First-principles data

amorphous HfO2 with 6.7×10¹⁴ OH/cm², reaction Hf(NMe2)4 → HfC8H24N4(H)* (in which the surface's O-H bond parts, with what it took from the surface in brackets; Hf(NMe2)4 = tetrakis(dimethylamido)hafnium) at a full inhibitor layer of imidazole (bound by imidazole + OH* → C3H3N2* + H2O; 3.3 per nm²), less one molecule per cell,, cell footprint 1.19 nm² | rev-vdW-DF2//r²SCAN+rVV10 (remark: not checked against measurements; from a constrained structure, not a true saddle; one patch of a glass that a learned potential made) | transition-state energy (relative to the separated reactants) -1.38 eV
bare TiN(100) slab, reaction [C2H6N]* + Ru(cymene)(chd) → [C2H6N]Ru(cymene)* + chd (Ru(cymene)(chd) = (1,3-cyclohexadiene)(p-cymene)ruthenium) at a full inhibitor layer of bis(dimethylamino)dimethylsilane (bound by SiMe2(NMe2)2 → SiC4H12N* + C2H6N*; 1.1 per nm²), less one molecule per cell,, cell footprint 1.78 nm² | r²SCAN+rVV10 (remark: not checked against measurements; from a constrained structure, not a true saddle; its electronic state is in doubt) | transition-state energy (relative to the separated reactants) 2.65 eV | activation barrier (from the adsorbed state) 4.01 eV
bare Cu(111), reaction Ru(EtCp)(dmpd) → C14H19Ru* + H* (by C-H scission; Ru(EtCp)(dmpd) = (2,4-dimethylpentadienyl)(ethylcyclopentadienyl)ruthenium) at a full inhibitor layer of 3-hexyne (bound by hexyne → C6H9* + ½ H2; 2.7 per nm²), 1.48 nm² cell | rev-vdW-DF2//r²SCAN+rVV10 (remark: not checked against measurements; an unconfirmed saddle; the inhibitors move aside, over an unknown barrier) | transition-state energy (relative to the separated reactants) 1.35 eV | activation barrier (from the adsorbed state) 1.93 eV | shift of the transition-state energy by the inhibitor (inhibited less uninhibited surface, each at its best site) 1.02 eV
bare W(110) surface, reaction [C8H17S]* + Mo(CO)6 → [C8H17S]Mo(CO)5* + CO at a full inhibitor layer of 1-octanethiol (bound by OctSH → C8H17S* + ½ H2; 6.1 per nm²), cell footprint 1.48 nm² | rev-vdW-DF2//r²SCAN+rVV10 (remark: not checked against measurements; from a constrained structure, not a true saddle) | transition-state energy (relative to the separated reactants) 4.62 eV | activation barrier (from the adsorbed state) 4.87 eV
amorphous SiO2 with 4.1×10¹⁴ OH/cm², reaction O-H* + RuCpEt(CO)2 → O-RuEt(CO)2* + CpH (RuCpEt(CO)2 = dicarbonyl(cyclopentadienyl)(ethyl)ruthenium) at a full inhibitor layer of acetic acid (bound by AcOH + OH* → C2H3O2* + H2O; 3.4 per nm²), less one molecule per cell,, cell footprint 1.45 nm² | HSE06-D3(BJ)//r²SCAN+rVV10 (remark: not checked against measurements; one patch of a glass that a learned potential made; the slab has a lower form) | transition-state energy (relative to the separated reactants) 0.86 eV | activation barrier (from the adsorbed state) 1.59 eV | shift of the transition-state energy by the inhibitor (inhibited less uninhibited surface, each at its best site) 0.38 eV | reaction energy (from the separated reactants to the adsorbed products) 0.21 eV | reaction energy (from the separated reactants to the separated products) 1.03 eV
bare Ru(0001), reaction Ru(tmm)(CO)3 → Ru(tmm)(CO)2* + CO* (Ru(tmm)(CO)3 = tricarbonyl(trimethylenemethane)ruthenium) at a full inhibitor layer of (tert-butyl)(dimethylamino)dimethylsilane (bound by SiMe2(tBu)(NMe2) → SiC8H20N* + ½ H2; 1.9 per nm²), 1.57 nm² cell | rev-vdW-DF2//r²SCAN+rVV10 (remark: not checked against measurements; the inhibitors move aside, over an unknown barrier; the top may be a constrained point on the way into the layer) | transition-state energy (relative to the separated reactants) 1.09 eV | shift of the transition-state energy by the inhibitor (inhibited less uninhibited surface, each at its best site) 4.43 eV